When Cu substituting for Ge in Zr3GeO8 (I-42m) (1 in 4) is calculated with PBEsol, the total spin magnetic moment of the cell is 3 μ_B and the largest local magnetic moment (spin contribution) is 1.012 μ_B. When Cu3CdTi8 (C2/m) is calculated with r2SCAN, the E_form is -0.1 eV/atom. We ran PBEsol on Pb_Cu in stannite HgCu2GeS4 (1-in-8 replacement) and found that its substitution energy E_sub is 1.6 eV. When Fe_Al (site 5 of 7) in Al4W (P1) (1-in-24 replacement) is calculated with PBEsol+DMFT, the largest local d moment surviving at long times in the paramagnet is 2.120 μ_B and the maximum short-time (τ = 0) d-shell moment is 2.467 μ_B. When Cd_Al in Al2RuMo5 (P-4m2) (1-in-8 replacement) is calculated with r2SCAN, the electronic DOS in a window of about ±0.4 eV centered on the Fermi energy is 0.540 states/eV per atom. We ran r2SCAN on a (010)-oriented surface of PdCs2Sb2 (Cmcm) (22.6 Å thin film) and found that its surface energy per unit area is 0.2 J/m^2. When RhZr (Cmcm) is calculated with HSE06, the E_form is -1.0 eV/atom. We ran r2SCAN on V_Mo× in MoW6Ta (Cmmm) (32-atom supercell) and found that its mean outward displacement of first-shell atoms from the defect site is -0.025 angstrom and its maximum atomic displacement in the host lattice is 0.027 angstrom. When As_Si× in Ti2SiAs3 (P-4m2) (pure-element reservoirs, 48-atom supercell) is calculated with r2SCAN+SOC (remark: doubtful: it includes the strain energy of another functional's geometry), the defect formation enthalpy ΔHf is 0.3 eV. When Au_Sn× (site 2 of 5) in Sn5Cu3Au3Pd (Cm) (36-atom supercell) is calculated with HSE06, the electronic DOS in a window of about ±0.4 eV centered on the Fermi energy is 0.335 states/eV per atom. When Bi_Te (site 1 of 2) in Cd6SSe3Te2 (Pm) (1-in-8 replacement) is calculated with M08-SO (remark: doubtful: the run may have ended in a false, metastable or unconverged electronic or spin state), the calculated largest spacing between adjacent energy levels near the Fermi level is 1.532 eV, the calculated HOMO-LUMO energy gap ΔEHL is 1.532 eV, the total spin magnetic moment of the cell is 3 μ_B and the largest local magnetic moment (spin contribution) is 0.621 μ_B. When Si_Bi× in a sheet of SiBiTe3 (30-atom supercell) is calculated with HISS, the electron affinity χ is 5.1 eV. We ran MACE-MPA-0 (machine-learned potential) on Pt3Fe2VTi6N3 (C2/m) and found that its transverse wave speed cT in a polycrystalline solid is 2.994 km/s and its elastic Debye temperature θD is 426.9 K. We ran r2SCAN+rVV10 on V_Pd× (next to 2 Mg, 4 Mn and 6 Pd) in Pd5Mn2Mg (I4/mmm) (32-atom supercell) and found that its electronic DOS in a window of about ±0.4 eV centered on the Fermi energy is 0.320 states/eV per atom, its total spin magnetic moment of the cell is 0.068 μ_B and its largest local magnetic moment (spin contribution) is 4.238 μ_B. We ran r2SCAN on the (100) surface of MnPt7Si2 (I4/mmm) (3.9 Å film) (remark: not the ground state) and found that its average nearest-neighbor distance ⟨dNN⟩ is 2.439 angstrom, its slab thickness between the outermost nuclei is 2.210 angstrom and its shortest interatomic distance is 2.390 angstrom. When AgPt4 (R-3m) is calculated with BEEF-vdW, the calculated energy band gap is 0.0 eV. When a (100)-oriented surface of ZnNi2ScY (Imm2) (10.3 Å thin film) is calculated with HSE06 (remark: doubtful: it includes the strain energy of another functional's geometry), the surface energy per unit area is 1.5 J/m^2. We ran BLYP on Zn5Cd3S2Se4Te2 (Cm) (remark: doubtful: it includes the strain energy of another functional's geometry) and found that its enthalpy of mixing ΔH_mix from the Amm2 end members Cd4SSe2Te and Zn4SSe2Te is 17.97 meV atom⁻¹. When a (110)-oriented surface of GaNiPtRh (F-43m) (8.4 Å thin film) is calculated with LDA, the electronic DOS in a window of about ±0.2 eV centered on the Fermi energy is 1.275 states/eV per atom, the electron spin polarization in an energy window around EF is -39.14 % and the largest local magnetic moment (spin contribution) is 0.523 μ_B. We ran TM on Co_Pd (site 3 of 4) in NiPd7Pt4 (P-3m1) (doped with 14.3% cobalt) and found that its electronic DOS in a window of about ±0.4 eV centered on the Fermi energy is 1.488 states/eV per atom, its electron spin polarization in an energy window around EF is -15.02 %, its total spin magnetic moment of the cell is 3.272 μ_B and its largest local magnetic moment (spin contribution) is 1.945 μ_B. We ran PET-OMat-S (machine-learned potential) on ordered Sr0.5Ca0.5Ga (Amm2) and found that its E_form is -0.4 eV/atom. When V_Al× (site 4 of 6) in ordered AlAs0.375Sb0.625 (Pm) (64-atom supercell) is calculated with optB86b-vdW, the calculated largest spacing between adjacent energy levels near the Fermi level is 0.571 eV and the calculated HOMO-LUMO energy gap ΔEHL is 0.000 eV. When Cu_Se× (4-fold site) in ZrCuCsSe3 (Cmcm) (pure-element reservoirs, 36-atom supercell) is calculated with r2SCAN+rVV10, the defect formation enthalpy ΔHf is 4.0 eV. We ran PBEsol on ordered In0.2Ga0.8P0.8Sb0.2 (Cm) and found that its E_form is -0.3 eV/atom.